Simulation summary

Within HSE06 hybrid DFT, GeNi₂SiTi₂ [P4mm, no. 99] is found to have a calculated electronic band gap of 0.00 eV.
IrNbPb [F4̄3m, no. 216] was studied in evGW0@PBEsol, where its calculated electronic band gap equals 1.04 eV.
Within HSE06 hybrid DFT, Li2RuZnC6N6 [Fm-3m] is found to have a calculated electronic band gap of 3.68 eV.
Within r2SCAN meta-GGA, B2 CaO is found to have a calculated electronic band gap of 3.28 eV. Experiment gives CaO (rocksalt, Fm-3m) a band gap of 6.9 eV.
Within HSE06 hybrid DFT, Mg₂N₄SiSn [I4̄2m, no. 121] (under 8 GPa) is found to have a calculated electronic band gap of 2.98 eV.
Mg₃STe₂ [P3̄m1, no. 164] (biaxially strained by +2% in the (101̄0) plane) was studied in DFT (PBEsol), where its calculated electronic band gap equals 0.20 eV.
Within OFR2, Al₂Co₃Cu [P4mm, no. 99] (biaxially strained by +3% in the (001) plane) is found to have a calculated electronic band gap of 0.00 eV.
Within HSE06 hybrid DFT, MnCd3O4 [Pmmm] (on the lattice of MgCd3O4) (remark: doubtful) is found to have a calculated electronic band gap of 0.22 eV.
Within SCAN+rVV10, SrMgLaIn [P4mm] is found to have a calculated electronic band gap of 0.00 eV.
Au₂KRbSe₂ [P3̄m1, no. 164] was studied in HSE06 hybrid DFT, where its calculated electronic band gap equals 0.00 eV.
Within HSE06 hybrid DFT, ordered Mg₀.₅Hg₀.₅S [Cm, no. 8] is found to have a calculated electronic band gap of 2.04 eV.
Be₄O₃S [Cm, no. 8] was studied in HSE12s, where its calculated electronic band gap equals 3.95 eV.
Au₂GeS₄Si [Fmm2, no. 42] was studied in SOGGA, where its calculated electronic band gap equals 0.89 eV.
FeRh₄RuTi₆ [I4/mmm, no. 139] was studied in DFT-LDA, where its calculated electronic band gap equals 0.00 eV.
Within HSE06 hybrid DFT, HgSeTeZn [P3m1, no. 156] is found to have a calculated electronic band gap of 0.20 eV.
ordered Zr₁.₅Ti₁.₅C₂ [C2, no. 5] (constrained to the Zr₃Mo₃C₄ lattice) was studied in HSE06 hybrid DFT, where its calculated electronic band gap equals 0.00 eV.
scheelite-type MoO₄Sr [I4₁/a, no. 88] (biaxially strained by -0.75% in the (001) plane) was studied in GLLB-SC, where its calculated electronic band gap equals 6.01 eV.
GeK₂MgSe₄ [I4̄2m, no. 121] (under biaxial strain of +3.6% in the (110) plane, other dimensions fixed) was studied in HSE06 hybrid DFT, where its calculated electronic band gap equals 2.92 eV.
Within HSE06 hybrid DFT, As₇Ga₂In₅ [R3m, no. 160] (constrained to the In₅Ga₂P₇ lattice) is found to have a calculated electronic band gap of 0.96 eV.
AlNZr₂ [R3̄m, no. 166] (constrained to the Zr₂InN lattice) was studied in HSE06 hybrid DFT, where its calculated electronic band gap equals 0.00 eV.
Br₂ClIK₄ [I4̄, no. 82] (biaxially strained by +1.5% in the (001) plane) was studied in HSEsol, where its calculated electronic band gap equals 4.96 eV.
Within HSE06 hybrid DFT, Ag₂Cu₂InSn [I4mm, no. 107] is found to have a calculated electronic band gap of 0.00 eV.
AlBN2 [Cm] (+1% biaxial strain in the (010) plane) was studied in r2SCAN+rVV10, where its calculated electronic band gap equals 2.69 eV.
Within HSE06 hybrid DFT, AlIn₂Ir₃ [P4/mmm, no. 123] (biaxially strained by +2.4% in the (001) plane) is found to have a calculated electronic band gap of 0.00 eV.